First-principles data

Calculations on Sb-site Bi (BiSb) (next to 2 Nb and 8 Ti) in monoclinic Ti$_{8}$Nb$_{2}$CrSb$_{5}$ (C2, #5) (on 1 of 10 sublattice sites) with r²SCAN yield an electronic density of states near the Fermi level (within about 0.4 eV) of 0.803 states/eV per atom.
Calculations on monoclinic W$_{5}$Mo$_{7}$ (C2/m, #12) with r2SCAN+SOC yield an electronic density of states near the Fermi level (within about 0.4 eV) of 0.514 states/eV per atom.
Calculations on neutral antisite Rh on the Mg sublattice (RhMg) (next to 8 Mg and 2 Rh) in triclinic Mg$_{9}$LaRh$_{3}$ (P$\bar{1}$, #2) (periodic cell with 26 atoms) with r2SCAN+SOC yield an electronic density of states near the Fermi level (within about 0.4 eV) of 0.629 states/eV per atom.
With vdW-DF2, we obtain for Sr2Ir2GaSi (P4mm) an electronic density of states near the Fermi level (within about 0.4 eV) of 0.478 states/eV per atom.